DFT results

formula  space group  system  functional  result  expt.
Ga4NP2Sb  Pmm2  -  PET-MAD-S 1.6 (machine-learned potential)  Hill-averaged shear modulus GH 41.18 GPa; Hill Young's modulus EH 106.2 GPa; isotropic Poisson ratio (VRH) 0.289; hardness (Vickers, empirical estimate) 6.219 GPa; vL (polycrystal) 5.231 km s⁻¹; aggregate shear-wave velocity VS 2.849 km s⁻¹  -
fluorite-type PtSn2  Fm-3m, No. 225  -  r²SCAN  unit cell dimension a 6.484 angstrom; volumetric mass density 10.54 g/cm³; average nearest-neighbor distance 2.808 angstrom; min. Pt–1NN distance 2.808 angstrom; largest Pt–ligand distance in the first coordination shell 2.808 angstrom  a = 6.43 Å (fluorite type (C1), 298 K)
BaHSeI  P63mc  -  r²SCAN  volumetric mass density 3.985 g/cm³; average nearest-neighbor distance 2.401 angstrom; unit cell dimension a 5.449 angstrom; c-axis length 11.15 angstrom; first-shell ⟨d⟩ at the Se site 1.463 angstrom  -
rubidium nickel oxide (Rb3NiO2)  P42/mnm, No. 136  [110] axis strained uniaxially by +1.5%  PBEsol+DMFT  largest persistent d-electron local moment in the paramagnet 1.043 μB; maximum instantaneous local moment of a d shell 1.198 μB  -